First-principles data

Calculations on the (11-20) surface of AlCdInO4 (space group R3m, No. 160) (6.7 Å thin film) with SevenNet-0+D3(BJ) (machine-learned potential) yield a surface energy σ of 0.98 J/m². Calculations on the (101) surface of Na2Au (space group I4/mcm) (6.6 Å film) with SevenNet-l3i5 (machine-learned potential) yield a surface energy σ of 0.17 J/m². Calculations on the (111) surface of cuprite Cu2O (7.5 Å thin film) with PBE yield a surface energy σ of 0.76 J/m². With r2SCAN+D3(BJ), we obtain for the (110) surface of rock-salt LaSe (space group Fm-3m, No. 225) (12.8 Å thin film) a surface energy σ of 1.13 J/m². With SevenNet-l3i5 (machine-learned potential), we obtain for the (010) surface of ordered Hf0.5Ti0.5O2 (space group Pc, No. 7) (4.7 Å thin film) a surface energy σ of 0.86 J/m². Calculations on the (11-20) surface of LaI (space group P63/mmc) (9.9 Å film) with PET-OMat-S (machine-learned potential) yield a surface energy σ of 0.47 J/m². With PBE+D3(BJ), we obtain for the (11-20) surface of Ca2N (space group R-3m, No. 166) (9.0 Å thin film) (remark: doubtful: it includes the strain energy of another functional's geometry) a surface energy σ of 1.01 J/m². With LDA, we obtain for the (001) surface of RuPd2NiGe2 (space group P-4m2) (19.2 Å film) (remark: doubtful: it includes the strain energy of another functional's geometry) a surface energy σ of 1.51 J/m². Calculations on the (11-20) surface of CoFe3NiPt (space group P3m1, No. 156) (7.9 Å thin film) with LDA yield a surface energy σ of 2.62 J/m². With LDA, we obtain for the (11-20) surface of ordered Li2S0.5Se0.5 (space group R-3m, No. 166) (8.3 Å thin film) (remark: doubtful: it includes the strain energy of another functional's geometry) a surface energy σ of 0.56 J/m². With PBE+D3, we obtain for the (0001) surface of β-N4Si3 (7.3 Å thin film) (remark: doubtful: it includes the strain energy of another functional's geometry) a surface energy σ of 2.93 J/m². When N4Si3 (phase not stated) is measured, the mean surface energy is 1.8 J/m² (clean powder surface). Calculations on the (010) surface of ordered Sn0.25Ge0.75Te (space group Cm, No. 8) (8.4 Å thin film) with PBEsol yield a surface energy σ of 0.33 J/m². With PET-OMat-S (machine-learned potential), we obtain for the (0001) surface of hcp Hf (space group P6_3/mmc, No. 194) (22.7 Å thin film) a surface energy σ of 1.84 J/m². With MACE-MPA-0 (machine-learned potential), we obtain for the (010) surface of ordered Zr0.5Ti0.5O2 (space group Pc, No. 7) (10.0 Å thin film) a surface energy σ of 1.22 J/m². With PBEsol, we obtain for the (100) surface of InLa2Ni2 (space group P4/mbm, No. 127) (3.8 Å thin film) a surface energy σ of 1.09 J/m². With PET-OMAD-S (machine-learned potential), we obtain for the (11-20) surface of CNNbTi (space group R3m, No. 160) (7.7 Å thin film) a surface energy σ of 3.14 J/m². With PET-OMat-S (machine-learned potential), we obtain for the (110) surface of L10 NiFe (space group P4/mmm) (5.3 Å film) a surface energy σ of 2.49 J/m². Calculations on the (100) surface of AgCuIn4 (space group I422, No. 97) (6.8 Å thin film) with r2SCAN yield a surface energy σ of 0.53 J/m². Calculations on the (10-10) surface of Mn2NiO3 (space group P-3m1) (8.0 Å film) with rigid-ion Morse (force field) yield a surface energy σ of 2.45 J/m². Calculations on the (100) surface of ordered Sn0.5Si0.5 (space group I-4m2, No. 119) (10.7 Å thin film) with RPBE (remark: doubtful: it includes the strain energy of another functional's geometry) yield a surface energy σ of 0.46 J/m². Calculations on the (100) surface of TiSnO4 (space group I-4m2) (3.8 Å film) with rigid-ion Morse (force field) yield a surface energy σ of 1.59 J/m². Calculations on the (11-20) surface of MgZn3O4 (space group P3m1) (6.5 Å film) with MACE-MPA-0 (machine-learned potential) yield a surface energy σ of 1.03 J/m². With MACE-MPA-0 (machine-learned potential), we obtain for the (11-20) surface of AsGa2N (space group P3m1, No. 156) (3.6 Å thin film) a surface energy σ of 0.21 J/m². Calculations on the (10-11) surface of CoAl (space group R-3m) (7.0 Å film) with PBE yield a surface energy σ of 1.25 J/m².